Calculated properties

gas-phase dissociation ZnEt2(NCMe)⁺ → ZnEt2 + MeCN⁺, NCMe: acetonitrile
functional: ωB97M-V//ωB97X-D3(BJ)
remark: not checked against measurements
fragmentation energy at 0 K: 5.04 eV

the gas-phase ion-pair formation e⁻ + RuOBr2 → RuOBr⁺ + Br⁻ + e⁻
functional: ωB97M-V//ωB97X-D3(BJ)
remark: not checked against measurements; a ground state's spin is unsure
thermochemical onset at 0 K: 8.62 eV

O-doped wurtzite Al$_{0.75}$Sc$_{0.25}$N with O on 12.5% of anion sites and charge-compensating vacancies on 4.17% of cation sites, stress-free, one quasi-random Al34Sc12N42O6 cell
functional: r²SCAN+rVV10
open-circuit LA velocity along c, v$_{L}$^D: 9.15 km s⁻¹

peroxide O-O dimer (self-trapped holes, defect charge +2) in amorphous In-Zn-O (1:3 In:Zn), on atoms within a few Å of an O site at the top of the valence band, originally bonded to Zn at 1.96 Å, Zn at 2.03 Å, In at 2.17 Å, In at 2.18 Å
functional: HSE06 (relaxed in HSE06)
remark: a learned potential made the glass; not checked against measurements, and a related check on crystals missed; one site in one model; a lower form of another sort isn't counted
effective electron correlation energy (U): -0.81 eV

HfCl4 adsorbed on amorphous Si3N4 with 4.3 F and 4.3 NH per nm², coverage 0.86 per nm², intact
functional: ωB97M-V//r²SCAN+rVV10
remark: not checked against measurements; one small patch, and a learned potential made the glass; the surface is metastable, as it has a lower form
E$_{slab}$+ads − E$_{slab}$ − E$_{ads}$,free: -1.08 eV

fluorinated m-HfO$_{2}$($\bar{1}$11) at a coverage of 18.3 F atoms nm⁻², surface O atom (bonded to 3 Hf; 4.6 Å below the adsorbate-free surface's top heavy atom; one of 3 alike) beside reacted F2 (split into 2 × F (on Hf)), coverage 0.76 per nm²
functional: r²SCAN on r²SCAN+rVV10 geometries
remark: the surface is metastable, as it has a lower form; other products may be lower
ground-state Bader charge of O: -1.27 e
Bader charge on core-ionised O, counting the hole's positive charge: -0.77 e
max–min spread in initial-state O 1s chemical shifts among like atoms: 0.30 eV

biaxially strained (+3.0%) clean Si(001)-(2×1), reaction Te (adatom) + Si (top layer) → Te (top layer) + Si (adatom) (an adatom's exchange into the top layer), 2.51 nm² cell
functional: HSE06-D3(BJ)//r²SCAN+rVV10
remark: not checked against measurements; a bare dimer is flat rather than buckled in some state; on this stretched face a flat dimer may be lower
reaction energy (ΔE$_{rxn}$): 0.58 eV
reaction energy for forming the product at the most favourable site found: 0.41 eV

TiI4 adsorbed on α-cristobalite SiO2(101) with 2.4 OSiMe3 and 2.4 OH per nm², coverage 0.61 per nm², intact
functional: HSE06-D3//r²SCAN+rVV10
remark: not checked against measurements; distant slab atoms move, so it may depend on the cell's size; one of several forms of this termination
E$_{slab}$+ads − E$_{slab}$ − E$_{ads}$,free: -0.82 eV

gas-phase dissociation HfCl2(NEt2) → HfCl(NEt2) + Cl
functional: ωB97M-V//ωB97X-D3(BJ)
remark: not checked against measurements; the spin-orbit correction may lower a closed shell slightly too much
0 K bond dissociation energy: 5.15 eV

tr6-CaSi$_{2}$
functional: r2SCAN
a-axis lattice constant: 3.8689 Å
c-axis lattice parameter: 30.3223 Å
experiment: a = 3.855, c = 30.6 Å (C12)

TiSi$_{2}$ (Fddd, #70), Mo-for-Si substitution (MoSi), with a the shortest axis and c the longest
functional: RPBE + defect scattering theory
remark: not checked against measurements
average residual resistivity per at.% over crystal directions, dilute limit: 29.6 μΩ cm per at.%

gas-phase conversion of MoO$_{2}$Cl$_{2}$ to MoO$_{2}$(SiH$_{3}$)Cl via silylation by SiH$_{4}$ with release of HCl
functional: transition-state theory with Eckart tunneling on ωB97M-V//ωB97X-D3(BJ)
remark: not checked against measurements
base-10 logarithm of the limiting high-pressure rate constant k$_{∞}$ in cm³ molecule⁻¹ s⁻¹ at 100 °C: -36.4
base-10 logarithm of the limiting high-pressure rate constant k$_{∞}$ in cm³ molecule⁻¹ s⁻¹ at 200 °C: -31.4
base-10 logarithm of the limiting high-pressure rate constant k$_{∞}$ in cm³ molecule⁻¹ s⁻¹ at 300 °C: -28.0
base-10 logarithm of the limiting high-pressure rate constant k$_{∞}$ in cm³ molecule⁻¹ s⁻¹ at 400 °C: -25.6

gaseous GaF(OH), name: fluoro(hydroxo)gallium
functional: binary-encounter-Bethe (BEB) theory on Hartree-Fock orbitals with an ωB97M-V threshold
remark: not checked against measurements
⟨σ$_{ion}$ v⟩ for Maxwellian electrons at kT_e = 2 eV: 8.6e-17 m³/s
⟨σ$_{ion}$ v⟩ for Maxwellian electrons at kT_e = 3 eV: 7.1e-16 m³/s
⟨σ$_{ion}$ v⟩ for Maxwellian electrons at kT_e = 5 eV: 5e-15 m³/s
⟨σ$_{ion}$ v⟩ for Maxwellian electrons at kT_e = 10 eV: 2.9e-14 m³/s

CH$_{2}$NH adsorbed on the Mo/N-terminated (001) surface of β-Mo$_{2}$N
functional: rev-vdW-DF2
adsorption-induced change in zero-point energy: 0.02 eV
net Bader charge of the adsorbate: -0.84 e
adsorption-induced work function shift Δφ for a surface area of 1.08 nm² per adsorbate: -0.29 eV
wavenumber of the stiffest harmonic adsorbate mode: 3325 cm^-1

Al$_{2}$O$_{3}$ (amorphous), one Kr atom, at one cell's bottleneck, in a ring of 5 Al and 5 O atoms, centred 1.26 Å from the nearest atom of the undisturbed glass, closest contact Kr to O 2.41 Å
functional: rev-vdW-DF2 on r²SCAN+rVV10 geometries
remark: not checked against measurements; a learned potential made the glass; bonds of the glass change
overall permeation barrier along the optimal minimum-energy path (MEP) through the glass, referenced to the isolated gas species: 6.26 eV
E$_{TS}$ − E$_{min}$ for diffusion (TS: highest point of the easiest path through the glass, min: lowest-energy site): 4.55 eV

second transition state in the aqueous cleavage of the Hf-O bond of Hf(OH)3-OSi(OH)3 (a cluster model of a silicate of Hf) by HCl, 3 further explicit waters, etchant at 1 mol/L, its parts already together, a path on which the metal first binds the new group; at this point: 2 H transfers
functional: ωB97M-V/SMD//B3LYP-D4
Hf-O Wiberg bond order (bond to the leaving group): 0.41
IAO net charge q(Hf) of the central atom: 1.63 e
IAO atomic charge on the departing O atom: -0.92 e

gas-phase reaction HN(CH3)2 + cyclo[CH2SiH2CH2SiH2] → CH3N(CH3)SiH2CH2SiH2CH3, second reactant: a molecular model of a carbosilane ring of two Si; surface modeled: a low-k organosilicate
functional: PW6B95-D3(BJ)//ωB97X-D3(BJ)
remark: not checked against measurements
298 K activation enthalpy for the singlet channel measured from the separated-reactant asymptote: 99.4 kJ mol⁻¹

a-InGaZnO$_{4}$ at a low density of 5.24 g/cm³, O atom (bonded to 2 In and 1 Zn at 1.89 to 2.06 Å), defect-free, quenched sample 3
functional: r2SCAN
remark: such values missed their lab check; a learned potential made the glass
oxygen-17 quadrupolar coupling C_Q: 3.99 MHz
quadrupole asymmetry parameter η: 0.08

polar orthorhombic (Pca21) HfO2 with Gd on 3.12% of the cation sites, Sc on 3.12% of the cation sites and compensating vacancies on 1.56% of the O sites, stress-free, one quasi-random Hf30GdScO63 cell
functional: PBEsol
remark: not checked against measurements
⟨ε$_{∞}$⟩: 5.08

pseudomorphic Ir on monolayer MoS2, 1 monolayer
functional: r²SCAN+rVV10
work function: 4.48 eV
nearest-neighbour distance between first-layer atoms and substrate S atoms: 2.12 Å
average Bader charge of the first-layer atoms: -0.02 e
top-layer spin magnetic moment per atom (Hirshfeld, absolute value): 0.37 μ_B
d-band centre of the outermost atomic layer, referenced to the Fermi energy: -1.56 eV

electron-attachment-induced fragmentation of vapor-phase VO(NH$_{2}$)$_{3}$ into V(NH$_{2}$)$_{3}$⁻ and neutral O
functional: CCSD(T)//ωB97X-D3(BJ)
remark: not checked against measurements; a large triples correction
thermochemical onset at 0 K: 6.25 eV

reaction Fe(CO)$_{3}$⁺(g) → Fe(CO)$_{2}$(g) + CO⁺(g)
functional: ωB97M-V//ωB97X-D3(BJ)
remark: not checked against measurements; unsure, as CCSD(T) disagrees
fragmentation energy at 0 K: 8.72 eV

adsorbate-free Ir (111) facet, Ru atom (bonded to H and 10 C) of intact adsorbed Ru(EtCp)2, coverage 0.98 per nm²
functional: r²SCAN ΔSCF on r²SCAN+rVV10 geometries
remark: not checked against measurements; partly dissociated, with a bond stretched by over 18%; at best metastable, as a reacted form is lower; less sure for a transition metal in a compound
core-level Ru 3d5/2 binding-energy shift (relative to Ru bonded to 10 C in gaseous Ru(EtCp)2, after adding the adsorbate-free surface's work function): 0.98 eV
initial-state part of the Ru 3d5/2 shift (relative to Ru bonded to 10 C in gaseous Ru(EtCp)2, after adding the adsorbate-free surface's work function): 2.88 eV
final-state (screening) part of the Ru 3d5/2 shift (relative to Ru bonded to 10 C in gaseous Ru(EtCp)2, after adding the adsorbate-free surface's work function): -1.90 eV

MgO, Fe-for-Mg substitution (FeMg), charge +1, 5 unpaired electrons, no free-carrier scattering, 1e20 defects/cm³
functional: HSE06 (partly with r²SCAN force constants) + T-matrix and Boltzmann transport
remark: the same calculation in r2SCAN missed its lab check on dopants that give free carriers; the defect's scattering is probably a little low; leaves out scattering by the defect's spin or reorientation
average phonon-defect scattering rate at 2 THz due to force-constant changes only: 0.021 ns⁻¹
average phonon-defect scattering rate at 3 THz due to force-constant changes only: 0.10 ns⁻¹
average phonon-defect scattering rate at 4 THz due to force-constant changes only: 0.25 ns⁻¹
average phonon-defect scattering rate at 6 THz due to force-constant changes only: 1.4 ns⁻¹
average phonon-defect scattering rate at 8 THz due to force-constant changes only: 23 ns⁻¹
average phonon-defect scattering rate at 12 THz due to force-constant changes only: 84 ns⁻¹

Si-Ge bond oxidation in an aqueous medium with H$_{2}$O$_{2}$ as the oxidizing agent (SiGe represented by a SiH(SiH$_{3}$)$_{2}$-GeH$_{3}$ cluster), 3 further explicit waters, etchant at 1 mol/L, multistep oxidation
functional: ωB97M-V/SMD//B3LYP-D4
remark: this method missed its lab check
ΔG of the reactant complex vs. separated reactants (25 °C): 32.2 kJ mol⁻¹
G$_{rel}$ of the intermediate (adduct, 25 °C, separated reactants as reference): 107.2 kJ mol⁻¹
Gibbs energy of the second transition state relative to the separated reactants (Ge-O forms, Si-Ge breaks, O-O breaks and 2 H transfers, 25 °C): 137.7 kJ/mol
ΔG of the product complex vs. separated reactants (25 °C): -381.1 kJ mol⁻¹

electron-attachment-induced fragmentation of vapor-phase AlFBr$_{2}$ into AlBr$_{2}$⁻ and neutral F
functional: ωB97M-V//ωB97X-D3(BJ)
remark: not checked against measurements
thermochemical onset at 0 K: 3.96 eV

breaking of the Si-N bond in a cluster model of SiCN, Si(CH$_{2}$SiH$_{3}$)(OH)$_{2}$-NHSiH$_{3}$, by HF with H$_{3}$O⁺ participation in the aqueous phase, 3 further explicit waters, etchant at 1 mol/L, its parts already together, associative path
functional: ωB97M-V/SMD//B3LYP-D4
remark: this method missed its lab check; ωB97M-V's Si-N barriers are far below those from measured etch rates
ΔG‡ at 25 °C (maximum rise in G from the reactants or any prior minimum): 23.2 kJ mol⁻¹
log10 of the reaction rate per bond in 1/s from the Eyring equation at 25 °C with the preassociated etchant complex at 1 M: 8.7

La_Al in the Ru(0001)/a-Al$_{2}$O$_{3}$/Ru(0001) stack, 2.8 Å from the electrode's outer plane at interface 1, at a site bonded to 3 O + 2 Ru, 10.5×10¹³ per cm²
functional: LAK
remark: one site in one model; the defect moves or rebonds away from this site; includes another atom's leaving its site; another form of the defect shifts it differently; only its sign was checked against measurements
ΔΦ$_{e}$, positive for increasing effective work function: -0.02 eV

dissociative ionization of gaseous CHFCl$_{2}$ into CFCl$_{2}$ + H⁺ + 2 e⁻ by electron impact
functional: r²SCAN-D4//ωB97X-D3(BJ)
thermochemical onset at 0 K: 17.47 eV

Si atom adsorbed on the Si termination of MnP-type NiSi(101), top atoms shifted to the lowest form found in the cut's own cell
functional: r2SCAN
remark: not checked against measurements; a lower path may exist; this form of the face wouldn't be stable in equilibrium
Vineyard hopping prefactor ν across [010]: 1.5 THz
absolute value of the imaginary vibrational frequency at the transition state, across [010]: 2.1 THz

MoP (P$\bar{6}$m2, #187), suspended (0001)-oriented film, 1.75 nm in thickness,, 11 atomic layers, both faces Mo-terminated, with 5.5 F atoms/nm² adsorbed in an ordered layer on the top face
functional: r2SCAN
Fermi-level DOS normalized per conductor atom: 0.526 states/(eV atom)

surface-bound Ta(N(CH$_{3}$)$_{2}$) on TaSi$_{2}$ (10$\bar{1}$2), Si-terminated
functional: r²SCAN+rVV10//rev-vdW-DF2
remark: the same calculation in rev-vdW-DF2 missed its lab check
E$_{form}$ using solid Ta and CH$_{4}$, NH$_{3}$ and H$_{2}$ gases as references: 0.93 eV